DFT results

The band of the rock of SiH2 bonded to Ge and Si (mixed with the rock of SiH3 bonded to Si; one mode per cell) at the reacting site after the step Si2H6(g) → Si2H5* + H* (at neighbouring atoms of two dimers in one row (bare Ge and bare Ge)) on adsorbate-free Ge(001)-(2x1) (simulation cell of 2.6 nm²) was studied in r²SCAN+rVV10 (remark: the product may have lower forms), where its proportion of the band due to the named motion equals 63 %.
a Ga dangling bond (backed by two As and one O) near the interface of Al2O3 on Ga-terminated GaAs(001) (0.8 Å into the GaAs from interface 1, the upper cation-terminated (001) face of GaAs against Al2O3, total charge +1, reaction: Ga-H → bare Ga + H in a nearby bond) was studied in HISS (remark: one path at one site in one model; the bonds that change differ from those named; not checked against measurements), where its energy of the transition state relative to the neutral passivated site alone and a hole at the valence edge of GaAs equals 1.25 eV.
Within RPBE//rev-vdW-DF2, the reaction cyclo[CH2CH2CHCHCH]* → CpH* + H* on Si-terminated C54-TiSi2(111) (remark: not checked against measurements) is found to have a reaction energy at infinite separation of the adsorbed species of 0.37 eV.
Within ωB97X-D3(BJ), gaseous ZrS⁻ (doublet, anion of: zirconium monosulfide) is found to have a d(Zr–S) of 2.231 angstrom.
A Ga atom (bonded to 4 O at 1.83 to 1.87 Å) in amorphous InGaZnO4 with a low mass density of 5.24 g cm⁻³ (quenched structure 2, no defects) was studied in LAK on r²SCAN geometries (remark: such values missed their lab check; a learned potential made the glass), where its nuclear quadrupole coupling constant C_Q of ⁷¹Ga equals 12.0 MHz.
A surface O atom (bonded to H and Hf, and to Hf of the adsorbate; donating an H bond to O; 0.3 Å above the adsorbate-free surface's top heavy atom) beside intact adsorbed HfCl4 on hydroxylated m-HfO2(-111) slab with 2.3 singly coordinated and 2.3 bridge-bonded OH groups per nm² of surface (at a coverage of 0.76/nm²) was studied in r²SCAN on r²SCAN+rVV10 geometries (remark: partly dissociated, with a bond stretched by over 18%; at best metastable, as a reacted form is lower; a bond of the surface opens), where its Bader atomic charge q(O) in the electronic ground state equals -1.32 e and its final-state Bader charge of O, including the core-hole charge equals -0.82 e.
An ordered monolayer of the thiol C18H38S (R-SH → RS* + ½ H2, R = octadecyl) on clean copper (111) surface was studied in rev-vdW-DF2 (remark: not checked against measurements; without the metal adatoms that real thiolates bind; a small difference, which magnifies errors), where its differential reaction energy per molecule from 3.64 to 4.55 molecules/nm² (negative = favorable) equals -2.5 eV and its differential reaction energy per molecule from 4.55 to 5.21 molecules/nm² (negative = favorable) equals -2.6 eV.
Within r²SCAN-D4//ωB97X-D3(BJ), the gas-phase dissociative ionization e⁻ + SiMe3(CH2tBu) → SiMe2(CH2tBu) + CH3⁺ + 2 e⁻ (remark: not checked against measurements) is found to have a thermochemical threshold at 0 K of 13.70 eV.
Within r²SCAN+rVV10, a shorted capacitor of tetragonal (P4mm) KNbO3 (001) between Al(001) electrodes (17 cation planes thick, ending in KO, fcc Al strained to fit the film, abrupt single-domain model, planes counted from the interface that the polarization points away from) (remark: not checked against measurements; an electrode reconstructed) is found to have an out-of-plane polar cation–anion displacement in cation layer 13 of 0.00 angstrom, an out-of-plane polar cation–anion displacement in cation layer 14 of -0.02 angstrom, an out-of-plane polar cation–anion displacement in cation layer 15 of -0.04 angstrom, an out-of-plane polar cation–anion displacement in cation layer 16 of -0.04 angstrom and an out-of-plane polar cation–anion displacement in cation layer 17 of -0.29 angstrom.
Within PBE0-D3(BJ)//ωB97X-D3(BJ), the gas-phase ion-pair formation e⁻ + GaMe2(Me-amd) → GaMe(Me-amd)⁺ + CH3⁻ + e⁻ (Me-amd: N,N'-dimethylacetamidinato) (remark: not checked against measurements) is found to have a thermochemical threshold at 0 K of 8.41 eV.
the thermal AB cycle for Ru ALD on Ru(0001) (A: Ru(C6H6)(tmm), B: CH3CH(CH3)OH) (doses: 10 Pa for 2 s then 100 Pa for 10 s, with 5 s purges, tmm: trimethylenemethane) was studied in a mean-field microkinetic model on RPBE//rev-vdW-DF2 (worse than guessing on published processes) (remark: this model missed its lab check; the model has no sink for the precursor's carbon, so any that stays limits growth; no growth of Ru; that may be false, as this functional puts deposition too far uphill), where its net growth per cycle (GPC) of Ru at 100 °C equals 0.00 atoms/nm², its net growth per cycle (GPC) of Ru at 200 °C equals 0.00 atoms/nm², its net growth per cycle (GPC) of Ru at 300 °C equals 0.00 atoms/nm² and its net growth per cycle (GPC) of Ru at 400 °C equals 0.00 atoms/nm².
Within CCSD(T)//ωB97X-D3(BJ), the gas-phase ion-pair formation e⁻ + MnMe → Mn⁺ + CH3⁻ + e⁻ (remark: not checked against measurements; a ground state's spin is unsure) is found to have a thermochemical threshold at 0 K of 8.68 eV.
A substitutional Pd impurity at the Si site (Pd(Si)) in 4H-SiC (at the h site of Si, total magnetic moment 2 μ_B for q = 0 and 3 μ_B for q = -1) was studied in DD-r²SCAN, where its mass-weighted displacement ΔQ between charge states 0 and -1 equals 0.65 amu^½ Å and its peak atomic displacement for the 0/-1 charge-state pair equals 0.08 angstrom.
Within vdW-DF2, tBuNH2 adsorbed on bare cubic TaN(100), distorted (not dissociated, surface concentration 0.65E14 cm-2) (remark: the thin slab distorts; the surface is metastable, as it has a lower form) is found to have a shortest N-Ta bond length between adsorbate and surface of 2.40 angstrom.
Within RPBE, Ti self-diffusion in bulk hcp Ti (remark: the same calculation in r2SCAN missed its lab check; not relaxed in its magnetic state) is found to have a Ti vacancy formation energy of 2.05 eV.
Within harmonic transition-state theory on optB88-vdW//rev-vdW-DF2, the reaction SiH2Cl2* → SiH2Cl* + Cl* on Ni/Si-terminated NiSi(111) (remark: the same calculation in rev-vdW-DF2 missed its lab check on barriers; the saddle is mainly another motion than the bond's breaking; further bonds break past the saddle) is found to have a base-10 logarithm of the forward reaction rate constant in s⁻¹ at 200 °C of 7.9, a base-10 logarithm of the forward reaction rate constant in s⁻¹ at 300 °C of 8.6, a base-10 logarithm of the forward reaction rate constant in s⁻¹ at 400 °C of 9.1, a log10 kb (s⁻¹ per site, unit coverages) at 300 °C of -2.5 and a reactive sticking coefficient at 300 °C (log10) of -3.1.
H2O adsorbed on Si-terminated tetragonal MoSi2(112) precovered with 7.3 O per nm² (1.24 nm² cell) was studied in rev-vdW-DF2 (remark: the surface itself rearranges; the layer rearranges into a lower form than its reference; the layer has a lower arrangement that the search missed; may include a further rebuilding of the surface), where its sum of net atomic Bader charges over the adsorbate equals -0.04 e, its work function change upon adsorption, ΔΦ equals -0.60 eV and its upper end of the adsorbate's harmonic vibrational spectrum equals 3606 cm⁻¹.
Within r²SCAN-D4//ωB97X-D3(BJ), the gas-phase dissociative electron attachment e⁻ + BMe2(OtBu) → BMe(OtBu) + CH3⁻ (remark: not checked against measurements) is found to have a thermochemical threshold at 0 K of 4.01 eV.
Rh/Rh(111), single adatom at a B-type step with alternating Rh and Zn edge atoms was studied in transition-state theory on r²SCAN+rVV10 with PBEsol's prefactor (remark: this method missed its lab check on barriers; the adatom is metastable, as it's lower once it enters or rearranges the surface; the slab's magnetism may be an artefact; the added element's arrangement is assumed), where its ledge-diffusion hop rate per path along the step bottom at 25 °C equals 1100 s⁻¹, its ledge-diffusion hop rate per path along the step bottom at 100 °C equals 78000 s⁻¹, its ledge-diffusion hop rate per path along the step bottom at 250 °C equals 1e+07 s⁻¹ and its ledge-diffusion hop rate per path along the step bottom at 400 °C equals 1.5e+08 s⁻¹.
aqueous F⁻ attack on cluster-modeled low-k organosilicate (SiF3-CH3) with Si-C bond rupture (2 extra explicit H2O, [etchant] = 1 M, associative alternative to the lowest pathway found) was studied in ωB97M-V/C-PCM//B3LYP-D4 (remark: this method missed its lab check; rough, as a constrained structure stands in for a saddle), where its ΔG‡(25 °C, largest rise from reactants or any earlier minimum) equals 128.0 kJ/mol.
Within RPBE//rev-vdW-DF2, SiCl2(a) → SiCl(a) + Cl(a) on the W(110) facet (remark: not checked against measurements) is found to have a reaction energy at infinite separation of the adsorbed species of -1.43 eV.
Within DFT (PBEsol), La3RuI3 in P21/m, no. 11 (geometry optimized at the r²SCAN level, axis convention b < a < c) (remark: without dispersion, so weakly bound layers or chains may lie too far apart; its Fermi surface is small, so slight doping could change this greatly; it has a gap, or nearly one, in some functional, so may be no metal) is found to have an average carrier speed at the Fermi level of 2.98 ×10⁵ m/s.
Within ωB97M-V//ωB97X-D3(BJ), Sb(OH)3⁻(g) → Sb(OH)2(g) + OH⁻(g) (remark: not checked against measurements) is found to have a dissociation energy D_0 of 2.28 eV.
the gas-phase reaction SiCl3(OiPr) → SiHCl3 + Me2CO was studied in transition-state theory on ωB97M-V//PBE0-D3(BJ) (remark: not checked against measurements), where its log10 of the high-pressure-limit unimolecular rate constant k∞ in s⁻¹ at 200 °C equals -19.0, its log10 of the high-pressure-limit unimolecular rate constant k∞ in s⁻¹ at 300 °C equals -13.4 and its log10 of the high-pressure-limit unimolecular rate constant k∞ in s⁻¹ at 400 °C equals -9.4.
Within r²SCAN+rVV10, monoclinic P21/c ZrO2 with 3.12% cation-site Mg doping and 1.56% of O sites vacant for charge compensation (epitaxial constraint: polar phase (111), biaxial strain -1%, orientation of lowest energy for this phase, 1 SQS, Zr31MgO63) (remark: the monoclinic phase is strongly distorted) is found to have an effective coordination number of Mg of 4.8, an average bond length lav of Mg of 2.076 angstrom, an effective coordination number of Zr of 6.3, an average bond length lav of Zr of 2.130 angstrom, an effective coordination number of O of 3.2 and an average bond length lav of O of 2.132 angstrom.
2-atom indium cluster on an unsupported MoS2 monolayer with one out of 16 upper-layer S atoms missing (lowest-lying isomer found, unreacted with the support) was studied in rev-vdW-DF2 (remark: the same calculation in r2SCAN+rVV10 missed its lab check; each separated part has a vacancy of its own; the flat form isn't level), where its Eb/n relative to isolated adatoms (positive = attractive) equals -0.20 eV and its detachment energy of one atom to an isolated adatom equals -0.41 eV.
a freestanding (010)-oriented brookite (Pbca) TiO2 film 2 cation layers thick (indexed with a = 9.2 Å, b = 5.4 Å, c = 5.1 Å, no adsorbates) was studied in r²SCAN+rVV10 (remark: not checked against measurements; the film left that phase as it relaxed, and what it became depends on the search), where its mean cation–O bond length for 2-coordinate O at the surface equals 1.82 angstrom, its average q_Bader of surface O bound to 2 cations equals -1.04 e, its mean cation–O bond length for 3-coordinate O at the surface equals 1.99 angstrom and its average q_Bader of surface O bound to 3 cations equals -1.21 e.
a pair of neutral Ni and Rb atoms in vacuum (lowest-energy state found, with respect to the isolated atoms) was studied in scalar-relativistic Hartree-Fock (remark: not checked against measurements), where its interatomic potential at 0.25 Å equals 10548.0 eV, its interatomic potential at 0.3 Å equals 6940.8 eV, its interatomic potential at 0.35 Å equals 4591.5 eV, its interatomic potential at 0.4 Å equals 3176.6 eV, its interatomic potential at 0.45 Å equals 2288.8 eV and its interatomic potential at 0.5 Å equals 1671.7 eV.
Within RPBE at r²SCAN's lattice, an Al–C defect pair (Al(Si)–C(Si)) in β-Si3N4 (charge -1, Cs symmetry, local vibrational mode: the highest of 2, in a phonon gap) (remark: its lab check passed, but had no case like this) is found to have a vibrational frequency in the harmonic approximation of 816 cm⁻¹.
Within scalar-relativistic r²SCAN, a pair of neutral Fe and Ag atoms in vacuum (vs. Ecm, classical scattering on the repulsive part of V(r), lowest state found) (remark: not checked against measurements) is found to have a momentum-transfer cross section at 100 eV of 4.08 Å², a momentum-transfer cross section at 300 eV of 2.52 Å², a momentum-transfer cross section at 1000 eV of 1.39 Å² and a momentum-transfer cross section at 3000 eV of 0.755 Å².
the gas-phase dissociation AlH2(NEtMe2) → AlH(NEtMe2) + H was studied in PBE0-D3(BJ)//ωB97X-D3(BJ) (remark: not checked against measurements), where its BDE at 0 K equals 2.52 eV.
The reaction [C4H10O3P]* + Mo(CO)6 → [C4H10O3P]Mo(CO)5* + CO at a full inhibitor layer of butylphosphonic acid (bound by BuPO3H2 + OH* → PC4H10O3* + H2O; 3.4 per nm²), less one molecule per cell, on amorphous SiO2 film surface with an areal OH density of 4.1/nm² (supercell area 1.45 nm², p_gas = 10 Pa) was studied in transition-state theory on ωB97M-V//r²SCAN+rVV10 (remark: not checked against measurements; one patch of a glass that a learned potential made; the separated products may be too high; the slab has a lower form; with estimated vibrations), where its Arrhenius activation energy of the gaseous product's desorption step, 250 °C equals 0.10 eV and its log10 k_des (k_des in s⁻¹) for the gaseous product at 250 °C equals 12.6.